DFT results

r2SCAN gives Gd3Mg5Tl4 in P2/m a net magnetization of 0.0 μB/atom.

r2SCAN gives Li2BeGeO4 in Pc a net magnetization of 0.0 μB/atom.